Computed values

one-shot HSE06 on r2SCAN+rVV10 orbitals and geometries run on freestanding (011)-oriented monoclinic ZrO2 (P21/c) thin film with a thickness of 8 cation layers, ε_xx = ε_yy = -3%, clean slab (remark: not checked against measurements; the k-mesh can miss a band edge) finished: two-surface average ionization energy (IE) = 8.00 eV, EA (average of both surfaces) = 2.53 eV, computed band-gap energy (counting any surface states) = 5.47 eV
one-shot HSE06 on r2SCAN+rVV10 orbitals and geometries run on a free-standing (010) film of 6 cation layers cut from monoclinic (P21/c) HfO2, with 2 NH3 taken up on each face per 26 Å² cell (remark: this method missed its lab check; sensitive to the arrangement of H; the k-mesh can miss a band edge) finished: ionisation potential from the bulk valence band maximum averaged over the two faces = 5.46 eV
HSE06 on r2SCAN+rVV10 geometries run on freestanding (011)-oriented monoclinic Hf0.5Zr0.5O2 (P21/c) thin film with a thickness of 7 cation layers, plane-by-plane Hf/Zr ordering, uncovered surfaces (remark: not checked against measurements; the k-mesh can miss a band edge) finished: depth of the valence band maximum below the higher of the two surface vacuum levels = 7.14 eV, ionisation potential referenced to the lower of the two faces' vacuum levels = 6.72 eV, electron affinity χ on the side with the higher vacuum level = 2.12 eV, E_EA on the low-vacuum-level side of the slab = 1.69 eV, computed band-gap energy (counting any surface states) = 5.03 eV
HSE06 on r2SCAN+rVV10 geometries run on unsupported ultrathin film of rutile-phase TiO2 (P42/mnm) consisting of 7 cation planes parallel to (001), nothing adsorbed on either face (remark: this method missed its lab check; the k-mesh can miss a band edge) finished: ionisation potential from the bulk valence band maximum averaged over the two faces = 6.33 eV
r2SCAN+rVV10 run on a free-standing (-201) film of 6 cation layers cut from β (C2/m) Ga2O3, indexed on a 12.2 × 3.0 × 5.8 Å cell, bare (remark: not checked against measurements; the k-mesh can miss a band edge) finished: two-surface average ionization energy (IE) = 8.02 eV, EA (average of both surfaces) = 5.08 eV, computed band-gap energy (counting any surface states) = 2.94 eV